α-Al2O3 in R-3c, Hg on Al's site, charge 0, spin 1/2, about C1 symmetry, nucleus: O with 3 Al at 1.83 to 1.96 Å and 1 Hg at 2.28 Å, 2.69 Å from the atom with the most spin; r2SCAN on HSE06 geometries (remark: in a test radical the isotropic part was over 25% off the all-electron value); a_iso(¹⁷O) -14.5 MHz; axial component of the ¹⁷O hyperfine tensor, (A∥ − A_iso)/2 -13.8 MHz
monoclinic HfO2, Lu_Hf-Li_i, charge +1, spin 1/2, about C1 symmetry, nucleus: O with 2 Hf at 2.14 to 2.16 Å and 1 Lu at 2.31 Å, with the most spin; PBEsol on HSE06 geometries; a_iso(¹⁷O) -17.1 MHz; axial component of the ¹⁷O hyperfine tensor, (A∥ − A_iso)/2 -66.4 MHz; ¹⁷O quadrupole coupling constant -7.37 MHz; net spin within the atom's Voronoi cell 0.449 electrons
monoclinic ZrO2 in P2_1/c, Ta_Zr-H_i, charge -1, spin 1/2, about C1 symmetry, nucleus: O with 3 Zr at 2.14 to 2.23 Å and 1 Ta at 2.23 Å, 2.23 Å from the atom with the most spin; r2SCAN on HSE06 geometries (remark: in a test radical the isotropic part was over 25% off the all-electron value); a_iso(¹⁷O) -2.99 MHz; axial component of the ¹⁷O hyperfine tensor, (A∥ − A_iso)/2 -3.09 MHz